DD-RSH-CAM predicts that lithium at the hafnium position (LiHf) in monoclinic HfO2 (No. 14) has a q_max (stable charge states) of 1 e and a lower limit of the stable charge states of -3 e. ωB97X-D3(BJ) gives gaseous GaMe(OH) (name: hydroxo(methyl)gallium) a Hirshfeld charge of the gallium atom of 0.37 e, a sum of Hirshfeld atomic charges over the CH3 ligand of -0.12 e, a Hirshfeld partial charge of the OH fragment of -0.26 e, a spin population (Hirshfeld) of the gallium atom of 0.70, a Hirshfeld spin population on the methyl ligand of 0.19 and a Hirshfeld spin on the coordinated OH group of 0.10. PBEsol ΔSCF on r²SCAN+rVV10 geometries predicts that a surface Ti atom (bonded to 5 N, and to Br of the adsorbate; 0.1 Å below the adsorbate-free surface's top heavy atom; one of 4 alike) beside intact adsorbed HfBr4 on clean TiN(100) surface (adsorbate coverage of 0.86 per nm²) (remark: its lab check passed, but had no case like this) has an E_B(Ti 2p3/2) − E_B(substrate Ti 2p3/2) of 0.02 eV. LAK on r²SCAN geometries predicts that a Ga atom (bonded to 5 O at 1.87 to 2.00 Å) in a-InGaZnO (In:Ga:Zn = 1:2:1) (undefected host, quenched structure no. 3) (remark: such values missed their lab check; a learned potential made the glass) has a ⁷¹Ga NMR quadrupolar coupling parameter C_Q of -10.1 MHz. ωB97M-V//ωB97X-D3(BJ) gives I atom loss from the rearranged gas-phase FeI3⁺ ion to give FeI2⁺ (remark: not checked against measurements; includes a large, rough spin-orbit shift; unsure, as CCSD(T) disagrees; a ground state's spin is unsure) an energy change on dissociation at 0 K of 1.68 eV. HSE predicts that Sb on Ga's site in β-Ga2O3 (C2/m) (on the 4i site with 6 O neighbours at a mean 2.00 Å) has a minimum Sb–O interatomic distance in charge state +2 of 1.95 Å, a magnitude of the Sb displacement from its lattice site for defect charge +2 of 0.03 Å, a minimum Sb–O interatomic distance in charge state 0 of 2.17 Å and a magnitude of the Sb displacement from its lattice site for defect charge 0 of 0.14 Å. r²SCAN with half a core hole predicts that an O atom (neighbours In at 2.12 Å (which has 5 O), In at 2.15 Å (6 O), In at 2.19 Å (5 O), In at 2.20 Å (5 O)) in In2O3 in the amorphous state (defect-free quenched configuration #4, spectral broadening 1 eV, measured ZnO peak used as the energy calibration standard) (remark: such values missed their lab check; a learned potential made the glass) has an oxygen K-edge XAS onset (0.25 Mb cross-section threshold) of 531.68 eV, an O K-edge XAS intensity-weighted average energy (IWAE, 528–548 eV) of 538.69 eV, a photon energy of the 1st of 3 absorption maxima at the oxygen K edge of 533.7 eV, an energy of the 2nd of 3 maxima in the oxygen K-edge X-ray absorption spectrum of 535.7 eV and an O K-edge absorption peak energy (3rd of 3 peaks) of 538.9 eV. a collision-limit estimate on r²SCAN-D4//PBE0-D3(BJ) gives the gas-phase reaction YCl2Br → YCl2 + Br (remark: not checked against measurements) a log10 of an upper bound on the high-pressure rate constant in s⁻¹ at 200 °C of -33.5, a log10 of an upper bound on the high-pressure rate constant in s⁻¹ at 300 °C of -24.8 and a log10 of an upper bound on the high-pressure rate constant in s⁻¹ at 400 °C of -18.7.